Simulation summary

crystal  space group  case  theory  remark  result
silicon (100) surface in the 2×1 reconstruction with one chlorine atom bonded to each dimer atom  -  surface Si atom (bonded to 3 Si, and to N of the adsorbate; 1.7 Å below the adsorbate-free surface's top heavy atom) beside reacted Al(NMe2)3 (turned into C6H18AlClN3 (with Cl from the slab, on Si)), coverage 0.85 per nm²  r2SCAN+rVV10  other products may be lower  shortest bond length Si-Si 2.39 Å; longest bond length Si-Si 2.47 Å; bond length Si-N (to the adsorbate) 1.85 Å
amorphous In-Ga-Zn oxide (In:Ga:Zn = 2:1:2)  -  O atom (bonded to 2 In and 1 Ga at 1.84 to 2.17 Å), defect-free, quenched sample 5  r²SCAN  such values missed their lab check; a learned potential made the glass  quadrupole coupling C_Q of ¹⁷O 5.57 MHz; field-gradient asymmetry η 0.52
the aqueous cleavage of the Ge-O bond of Ge(OH)3-OSiH3 (a cluster model of SiGe's oxide) by F⁻  -  1 further explicit water, etchant at 1 mol/L, associative path  B3LYP-D4/C-PCM  this method missed its lab check; with so few waters the barrier may be far off  Gibbs energy rise at 25 °C (between the two points that set ωB97M-V's barrier) 55.1 kJ/mol
amorphous indium-zinc oxide (5:1 In:Zn)  -  In atom (neighbours O at 2.02, 2.12, 2.15, 2.17 and 2.20 Å; nearest metal In at 3.17 Å; 2.36 Å from the defect) at an O vacancy (charge +2; the missing O was bonded to 4 In; nearest metals In at 2.2 Å, In at 2.2 Å, In at 2.4 Å, In at 2.4 Å and In at 3.0 Å)  r²SCAN  such values missed their lab check, which had only other elements; a learned potential made the glass; the sign means little, as η is near 1  quadrupole coupling C_Q of ¹¹⁵In 209 MHz; field-gradient asymmetry η 0.92
ZrSi2  Cmcm  interstitial He atom, most stable site, He next to 5 Si  r²SCAN  rough, from a coarse k-mesh  relaxation volume 7.8 Å³
diffusion of Si along the fcc Al Σ5 (310)[001] symmetric tilt GB  -  -  RPBE  the same calculation in r2SCAN missed its lab check  activation energy including any defect formation (along [001]) 0.42 eV; activation energy including any defect formation (along [1-30]) 0.76 eV; activation energy in the easiest direction minus the bulk's -0.70 eV; activation energy in the easiest direction minus the bulk's, plus the segregation energy -0.90 eV
Si,Sn co-doped antipolar orthorhombic Pbca ZrO2 with 6.25% Si and 6.25% Sn on the cation sites  -  stress-free, one quasi-random Zr28Si2Sn2O64 cell  GGA-PBEsol  not checked against measurements  shortest edge of the pseudocubic cell 4.998 Å; middle edge of the pseudocubic cell 5.072 Å; longest edge of the pseudocubic cell 5.211 Å
an O vacancy in amorphous In-Ga-Zn oxide (In:Ga:Zn = 2:1:1)  -  171-atom sample no. 2  HISS  a learned potential made the glass; not checked against measurements  transition level below conduction band (+2/0, between each charge's most stable site) -0.16 eV
an O vacancy with added H near the interface of amorphous HfO2 on amorphous SiO2 (model 2)  -  0.3 Å into the amorphous HfO2 from interface 1  HSE06  one site in one model; a lower structure may be missing; the passivant doesn't stay bonded at the defect; an unsure charge correction; not checked against measurements  binding energy (positive if bound) relative to a free H atom (Fermi level at the VBM of amorphous HfO2) 5.12 eV
6-layer MoS2 (stacking AbA/CaC/AbA/CaC/AbA/BcB)  -  sites lettered from the bottom, anions in capitals  HSE06 on r2SCAN+rVV10 geometries  not checked against measurements  mean electrostatic potential at layer 2's atoms minus layer 1's (from the bottom) 55.9 mV; mean electrostatic potential at layer 3's atoms minus layer 2's (from the bottom) -49.5 mV; mean electrostatic potential at layer 4's atoms minus layer 3's (from the bottom) 49.9 mV; mean electrostatic potential at layer 5's atoms minus layer 4's (from the bottom) -51.0 mV; mean electrostatic potential at layer 6's atoms minus layer 5's (from the bottom) -56.7 mV
amorphous In-Ga oxide (In:Ga = 1:1)  -  Ga atom (bonded to 4 O; 3.08 Å from the defect) at an O vacancy holding two H (charge +2; as one H on metal and a hydroxyl; the missing O was bonded to 3 Ga; nearest metals Ga at 1.9 Å, Ga at 2.0 Å, Ga at 2.4 Å, In at 3.3 Å and Ga at 3.3 Å)  r²SCAN  not checked against measurements; a learned potential made the glass; without the cell's charged background, about 0.2 eV higher per unit of positive charge; with the core hole its sign may differ  initial-state Ga 1s binding-energy shift (relative to its element's mean in the defect-free film) -0.30 eV; initial-state Ga 1s binding-energy shift (relative to the same atom without the defect) 0.09 eV
the aqueous oxidation of the Si-Si bond of Si(OH)3-Si(SiH3)2GeH3 (a cluster model of SiGe) by HO2⁻  -  3 further explicit waters, etchant at 1 mol/L, multistep oxidation  r2SCAN-D4/SMD//B3LYP-D4  this method missed its lab check  Gibbs energy barrier at 25 °C (largest rise from the reactants or any minimum reached first) 42.3 kJ/mol; log10 of the Eyring rate per bond in s⁻¹ (25 °C, 1 mol/L of etchant) 5.4
gas-phase dissociative ionization e⁻ + MoO2H(iPr-amd) → MoO2H⁺ (rearranged) + iPr-amd + 2 e⁻  -  iPr-amd: N,N'-diisopropylacetamidinato  PBE0-D3(BJ)//ωB97X-D3(BJ)  not checked against measurements  thermochemical threshold energy at 0 K 12.53 eV
ZnInGaO4  R3m  substitutional Sr on the Ga site, ordered model, charge -1, no free-carrier scattering, averaged over directions  HSE06 (partly with r2SCAN force constants) + T-matrix and Boltzmann transport  the same calculation in r2SCAN missed its lab check on dopants that give free carriers; the defect's scattering is probably a little low; the real, disordered material conducts heat much less well  lattice thermal conductivity at 300 K (1e17 defects/cm³) 24.6 W/(m K); lattice thermal conductivity at 300 K (1e18 defects/cm³) 24.5 W/(m K); lattice thermal conductivity at 300 K (1e19 defects/cm³) 23.4 W/(m K); lattice thermal conductivity at 300 K (1e20 defects/cm³) 19.1 W/(m K); lattice thermal conductivity at 300 K (1e21 defects/cm³) 11.3 W/(m K)
thermal ALD of TiN on N/Ti-terminated TiN(100) from Ti(C6H6)2, then (CH3)2NNH2  -  doses: 10 Pa for 2 s then 100 Pa for 10 s, with 5 s purges  a mean-field microkinetic model on RPBE//rev-vdW-DF2 (worse than guessing on published processes)  this model missed its lab check; the model lacks some of a nitride's states, so a lack of growth may be false; growth from the precursor alone may be false; the model has no sink for the precursor's carbon, so any that stays limits growth; no growth of TiN; that may be false, as this functional puts deposition too far uphill  net N growth per cycle (100 °C) 0.00 atoms/nm²; net Ti growth per cycle (100 °C) 0.00 atoms/nm²; net N growth per cycle (200 °C) 0.00 atoms/nm²; net Ti growth per cycle (200 °C) 0.00 atoms/nm²; net N growth per cycle (300 °C) 0.00 atoms/nm²; net Ti growth per cycle (300 °C) 0.00 atoms/nm²
HfO2  Pca21  pair made of substitutional Si on the Hf site and substitutional Si on the Hf site, charge +1, spin 1/2, about C1 symmetry, nucleus: Si with 5 O at 1.69 to 1.81 Å, part of the defect, 1.81 Å from the atom with the most spin  HSE06  a lower, rearranged state exists; the electron may be partly the host's own; the isotropic part lacks core polarization  principal ²⁹Si hyperfine value (smallest in size) 31.3 MHz; principal ²⁹Si hyperfine value (middle in size) 32.3 MHz; principal ²⁹Si hyperfine value (largest in size) 33.1 MHz